DD-PBE0 on HSE06 geometries gives a complex of a Ga vacancy and substitutional Sn on the Ga site (V_Ga–Sn_Ga) in wurtzite gallium(III) nitride [P63mc, No. 186] (charge 0, spin 1, about Cs symmetry, nucleus: Ga with 4 N at 1.92 to 1.95 Å, 1.93 Å from the atom with the most spin, mean of 2 alike) a ⁶⁹Ga quadrupole coupling constant of 9.98 MHz and a spin density integrated over the atom's Voronoi cell of -0.002 electrons.